Ti3RhB4 (No. 47) was studied in DFT-r2SCAN, where its net magnetic moment equals 0.00 μB per atom.

AgScS2 (No. 227) was studied in DFT-HSE06, where its static dielectric constant equals 29.8.

K2NiP (No. 63) was studied in DFT-r2SCAN, where its density equals 2.74 g/cm³, its cohesive energy equals 2.77 eV/atom and its states at Fermi level equals 0.27 per eV per atom.

Within r2SCAN with spin-orbit coupling, TlInS2 (No. 194) is found to have a spin splitting at the valence edge in r2SCAN of 0.000 meV, a Rashba coefficient of the valence edge in r2SCAN of 0.00 eV Å, a spin splitting at the conduction edge in r2SCAN of 0.000 meV, a Rashba coefficient of the conduction edge in r2SCAN of 0.00 eV Å and a valley splitting of the valence edge in r2SCAN of 0.000 meV.

Na5BiO5 (No. 12) was studied in DFT-r2SCAN, where its density equals 4.44 g/cm³, its energy above competing phases equals -23 meV/atom and its cohesive energy equals 3.50 eV/atom.

Sb2PoTe2 (P-3m1) was studied in r2SCAN+D4, where its net magnetic moment equals 0.00 μB per atom.

InSbSi2Te6 (No. 146) was studied in r2SCAN+rVV10, where its volume equals 31.7 Å³ per atom.

Within isotropic Eliashberg theory in PBEsol, MoTc2Si (No. 225) is found to have a superconducting temperature by isotropic Eliashberg theory of 2.0 K.